First-principles data

bare monoclinic WO3(001), etch step Cl2(g) → Cl (on 1 O) + Cl (on 1 W) (Cl2 breaking its Cl-Cl bond), 1.08 nm² cell
functional: HSE06-D3(BJ)//r²SCAN+rVV10
remark: not checked against measurements
adsorption energy before reaction (negative if bound): -0.49 eV
reaction energy (from the separated reactants to the product): 0.76 eV